Calculated properties

1. monoclinic Ge3O4F4 [No. 14]: r²SCAN+rVV10 theoretical density 5.31 g/cm3, decomposition energy ΔE_d (compound minus competing phases) 7 meV/atom, cohesive energy per atom 4.67 eV atom⁻¹
2. tetragonal Zn2GeS4 [No. 82]: DFT (PBE) mean atomic volume 21.3 Å^3/atom